DFT results

At the detailed balance with unit sticking on r2SCAN+rVV10//rev-vdW-DF2 level, Al(CH3)2F adsorbed on the Al/Co-terminated CoAl(110) surface (remark: the same calculation in rev-vdW-DF2 missed its lab check on binding energies; some starts fell apart, so it may be short-lived; the slab's lower magnetic state isn't used) shows a log10 of the desorption rate constant in s⁻¹ (200 °C) of 3.4, a log10 of the desorption rate constant in s⁻¹ (300 °C) of 5.8 and a log10 of the desorption rate constant in s⁻¹ (400 °C) of 7.4.
At the detailed balance with unit sticking on r2SCAN+rVV10//rev-vdW-DF2 level, CH2CHCHCHCCH* on Al-terminated θ-CuAl2(001) (remark: the same calculation in rev-vdW-DF2 missed its lab check on binding energies) shows a log10 of the desorption rate constant in s⁻¹ (200 °C) of -17.8, a log10 of the desorption rate constant in s⁻¹ (300 °C) of -11.1 and a log10 of the desorption rate constant in s⁻¹ (400 °C) of -6.5.
At the detailed balance with unit sticking on rev-vdW-DF2 level, CH3* on Ni(111) (remark: this method missed its lab check on binding energies) shows a log10 of the desorption rate constant in s⁻¹ (200 °C) of -6.0, a log10 of the desorption rate constant in s⁻¹ (300 °C) of -2.0 and a log10 of the desorption rate constant in s⁻¹ (400 °C) of 0.7.
At the detailed balance with unit sticking on r2SCAN+rVV10//rev-vdW-DF2 level, SiCl3CH3 on CsCl-type RuSi(110) terminated by both Ru and Si (remark: the same calculation in rev-vdW-DF2 missed its lab check on binding energies) shows a log10 of the desorption rate constant in s⁻¹ (200 °C) of 10.2, a log10 of the desorption rate constant in s⁻¹ (300 °C) of 11.2 and a log10 of the desorption rate constant in s⁻¹ (400 °C) of 11.8.
At the detailed balance with unit sticking on optB88-vdW//rev-vdW-DF2 level, Al(C2H5)2F adsorbed on the Al/Rh-terminated RhAl(110) surface (remark: the same calculation in rev-vdW-DF2 missed its lab check on binding energies) shows a log10 of the desorption rate constant in s⁻¹ (200 °C) of -0.4, a log10 of the desorption rate constant in s⁻¹ (300 °C) of 2.9 and a log10 of the desorption rate constant in s⁻¹ (400 °C) of 5.3.
At the detailed balance with unit sticking on r2SCAN+rVV10//rev-vdW-DF2 level, H2 adsorbed on the Ni/Si-terminated NiSi(111) surface (remark: the same calculation in rev-vdW-DF2 missed its lab check on binding energies) shows a log10 of the desorption rate constant in s⁻¹ (200 °C) of 11.0, a log10 of the desorption rate constant in s⁻¹ (300 °C) of 11.0 and a log10 of the desorption rate constant in s⁻¹ (400 °C) of 10.9.
According to detailed balance with unit sticking on optB88-vdW//rev-vdW-DF2, single-atom Zn adsorbate on the Mo(110) facet (remark: the same calculation in rev-vdW-DF2 missed its lab check on binding energies) has a log10 of the desorption rate constant in s⁻¹ (200 °C) of -1.3, a log10 of the desorption rate constant in s⁻¹ (300 °C) of 1.3 and a log10 of the desorption rate constant in s⁻¹ (400 °C) of 3.1.
At the detailed balance with unit sticking on rev-vdW-DF2 level, CH3CHCH2 adsorbed on Al-terminated γ-TiAl(110) (remark: this method missed its lab check on binding energies) shows a log10 of the desorption rate constant in s⁻¹ (200 °C) of 12.0, a log10 of the desorption rate constant in s⁻¹ (300 °C) of 12.6 and a log10 of the desorption rate constant in s⁻¹ (400 °C) of 12.9.